First-principles data

Mg₂CoWO₆ (R3); r2SCAN+U; bulk over shear modulus: 2.21; longitudinal sound speed: 6.39 km/s; transverse sound speed: 3.39 km/s; mean sound speed: 3.79 km/s; Debye temperature: 514 K; minimum lattice thermal conductivity: 1.5 W/(m K)
C₁₈H₃₀Br₂N₆O₈ (P1̄); r2SCAN+rVV10; volume: 9 Å³ per atom
Li₂InSbS₄ (P2/m); HSE; calculated band gap: 1.3 eV
Y₉In₃N₂ (P3̄m1); r²SCAN; electrons outside the atoms per formula unit: 0.62
CsLiMgS₂ (I4̄m2); r2SCAN+rVV10 shifted to the HSE06 gap; refractive index at long wavelengths: 1.94; electronic permittivity: 3.76; refractive index at 589 nm: 1.99; birefringence at long wavelengths: 0.010; birefringence at 589 nm: 0.010; Abbe number: 26
Sc₃Cu₈ (C2/m); r²SCAN; states at the Fermi level: 0.45 per eV per atom
AgPbPuCl6 (P42nm); r2SCAN+U; mean Bader charge (Ag): 0.66 e; mean Bader charge (Pb): 1.37 e; mean Bader charge (Pu): 2.08 e; mean Bader charge (Cl): -0.68 e
C₄H₁₆Ga₂MnN₄S₄ (C2/c); r2SCAN+rVV10; electrons per atom (filled shells, N 2p): 4.1; band centre from the valence band top (filled shells, N 2p): -6.58 eV; electrons per atom (filled shells, H 1s): 0.6; band centre from the valence band top (filled shells, H 1s): -7.22 eV; electrons per atom (filled shells, Mn 3d): 5.2; band centre from the valence band top (filled shells, Mn 3d): -2.39 eV